We ran harmonic transition-state theory on optB88-vdW//rev-vdW-DF2 on the reaction RuF5* → RuF4* + F* on Ru(0001) precovered with 11.8 H per nm² (1.02 nm² cell) (remark: the same calculation in rev-vdW-DF2 missed its lab check on clean surfaces' barriers; may be too fast, as any rise to the separated fragments isn't counted) and found that its log10 k_f(200 °C) in s⁻¹ is 10.0, its log10 k_f(300 °C) in s⁻¹ is 10.6, its log10 k_f(400 °C) in s⁻¹ is 11.1 and its common logarithm of the reaction probability per surface collision from the gas phase at 300 °C, layer blocking not included is 0.0.
We ran DD-PBE0 on HSE06 geometries on Lu on the Hf site complexed with Zr on the Hf site (LuHf–ZrHf) in monoclinic hafnia (Q = +1, S = 1, ~C1) and found that its spin population summed over all Hf atoms is -0.05 electrons, its spin population summed over all Lu atoms is 0.01 electrons, its spin population summed over all O atoms is 2.06 electrons and its spin population summed over all Zr atoms is -0.02 electrons.
We ran r²SCAN ΔSCF on r²SCAN+rVV10 geometries on a surface Ti atom (bonded to 8 Si, and to O of the adsorbate; 0.1 Å above the adsorbate-free surface's top heavy atom; one of 2 alike) beside intact adsorbed Ti(OiPr)4 on clean C54 TiSi2(001) surface (surface concentration Γ = 0.64 nm⁻²) (remark: its lab check passed, but had no case like this; the thin slab distorts; the surface is metastable, as it has a lower form; its calibration, in a metal, may not carry over) and found that its Ti 2p3/2 core-level binding energy relative to E_F (calibrated against one experimental peak) is 454.25 eV.
When the H2O(a) + O(a) → 2 OH(a) step at the Ni2Al3(10-11) surface terminated by Al atoms is calculated with rev-vdW-DF2 (remark: this method missed its lab check), the E_a relative to separately adsorbed reactants is 0.12 eV.
We ran PBEsol on r²SCAN geometries on Os diffusion via vacancies in WC (tungsten carbide) (P-6m2) (substitutional on the C site, paired with a C vacancy, chemical potentials limited by the elemental phases or spontaneous vacancy formation, competing compounds neglected) (remark: the same calculation in r2SCAN missed its lab check; an upper bound; diffusion in real samples may be far faster) and found that its E_a for diffusion, equilibrium c_v, W-rich is 4.43 eV and its E_a for diffusion, equilibrium c_v, C-rich is 4.92 eV.
When an F atom (in a molecule with no bond to the surface; bonded to C; one of 3 alike) of intact adsorbed CF3COOH on Si(100)-(2×1), with one OH and one H on each dimer, and every OH on the same side of the row (coverage 0.85 per nm²) is calculated with PBEsol ΔSCF on r²SCAN+rVV10 geometries (remark: not checked against measurements; the surface is metastable, as it has a lower form; at best metastable, as a reacted form is lower), the ΔBE(F 1s) vs. F bonded to C in CF3COOH(g) is -1.46 eV.
When the reaction O-GaCl2* + H2O → O-GaCl(OH)* + HCl (co-reactant's ligand exchange; following O-H* + GaCl3 → O-GaCl2* + HCl; the grafted Ga is bonded to one O and one OH of the surface) on α-cristobalite SiO2(101) surface with 4.9 single silanol groups/nm² (1.63 nm² supercell) is calculated with HSE06-D3(BJ)//r²SCAN+rVV10 (remark: not checked against measurements), the initial-state adsorption energy ΔE_ads (negative if energetically favourable) is -0.92 eV, the reaction energy from separated reactants to separated products is 0.52 eV, the reaction energy from isolated reactants to adsorbed products (before desorption) is 0.31 eV and the ΔE for desorption of the volatile product is 0.21 eV.
We ran harmonic transition-state theory on rev-vdW-DF2 on the reaction CH3C(O)2CHC(CH)O* + O* → CH3C(O)2CHC(C)O* + OH* on Ir(100) (remark: this method missed its lab check on barriers) and found that its log10 of the forward rate constant in s⁻¹ at 200 °C, per site at unit coverages is 3.5, its log10 of the forward rate constant in s⁻¹ at 300 °C, per site at unit coverages is 5.1, its log10 of the forward rate constant in s⁻¹ at 400 °C, per site at unit coverages is 6.3 and its log10 of the reverse reaction rate per site in s⁻¹ at unit coverages and 300 °C is 4.1.
We ran optB88-vdW//rev-vdW-DF2 on the reaction Si3H8* → SiH3SiH2* + SiH3* on Ru/Si-terminated CsCl-type RuSi(110) precovered with 7.2 Cl per nm² (surface cell area 0.97 nm²) (remark: the same calculation in rev-vdW-DF2 missed its lab check on clean surfaces' barriers; the surface itself rearranges; the layer rearranges into a higher form than its reference, and a lower one may exist; any barrier to entering the layer is left out; only an estimate, as no saddle converged) and found that its TS energy vs. gas-phase reactant is -1.42 eV.
We ran r²SCAN with semicore states on an O atom (bonded to 1 In, 1 Ga and 2 Zn at 1.92 to 2.23 Å) in amorphous InGaZnO4 (cooled at 3 K/ps) (defect-free, quenched sample 6) (remark: such values missed their lab check; a learned potential made the glass) and found that its ¹⁷O quadrupolar coupling constant C_Q is 3.01 MHz.
When interstitial H near the interface between nitrided SiO2 and the (11-20) face of 4H-SiC (bonded to 1 C + 1 Si at q = +1 and to 3 Si at q = -1, 4H-SiC, 3.7 Å from interface 1) is calculated with HISS (remark: one site in one model; a metastable level in HSE06; the same calculation in HSE06 missed its lab check), the +1/0 CTL referenced to the 4H-SiC VBM is 2.78 eV and the 0/-1 CTL referenced to the 4H-SiC VBM is 1.67 eV.
We ran DD-PBE0 on HSE06 geometries on Cr on the B site (CrB) in BN (boron nitride) (F-43m) (charge 0, spin 3/2, about C2v symmetry, nucleus: N with 4 B at 1.53 to 1.57 Å, 3.99 Å from the atom with the most spin, mean of 2 alike) and found that its ¹⁴N isotropic hyperfine coupling constant is 2.00 MHz, its ¹⁴N anisotropic hyperfine constant b (A∥ = a + 2b) is 0.26 MHz, its ¹⁴N nuclear quadrupole coupling constant is -0.58 MHz and its Voronoi atomic spin population ρ is 0.010 electrons.